First-principles data

Crystal  Space group  System  Theory  Distance from Nb to its nearest atom (on the site nearest the fault plane) [Å]  Distance from Nb to its nearest atom (far from the fault) [Å]  Relaxation volume (far from the fault) [Å³]
Al  Fm-3m, No. 225  substitutional Nb on the Al site at the maximum of the generalized stacking fault energy (GSFE) curve for 1/6[11-2] slip on the (111) plane  r²SCAN  2.75  2.81  2.3